Computed values

[transition-state theory on r²SCAN+rVV10 (no better than guessing on published processes)] a-WO3 (4.1 OH/nm², model of W native oxide) vs. a-SiO2 (4.1 OH/nm²), initial uptake of MoOF4 with no inhibitor, precursor pressure at the surface 10 Pa (remark: this method missed its lab check on sticking probabilities; first steps on ideal surfaces, not a film's selectivity; one patch of a glass that a learned potential made; the slab has a lower form; this approach missed its lab check on selectivity; uptake on oxidised W may be too high): base-10 logarithm of the oxidized-W-to-SiO2 uptake rate ratio at 250 °C = -0.2, base-10 logarithm of the oxidized-W-to-SiO2 uptake rate ratio at 400 °C = 0.0, base-10 logarithm of the oxidized-W-to-SiO2 uptake rate ratio at 550 °C = 0.3